{"compound": "a-InGaZnO4 at a low density of 5.24 g/cm³", "system": "O atom (bonded to 1 In, 1 Ga and 2 Zn; 3.28 Å from the defect) at an O vacancy (charge 0; the missing O was bonded to 1 Ga and 2 Zn; nearest metals Ga at 1.4 Å, Zn at 1.6 Å, Zn at 2.4 Å, Zn at 3.2 Å and In at 3.5 Å)", "method": "DFT (r2SCAN)", "remark": "such values missed their lab check; a learned potential made the glass", "¹⁷O NMR quadrupolar coupling parameter C_Q [MHz]": -2.73, "asymmetry ηQ of the quadrupole coupling tensor": 0.70}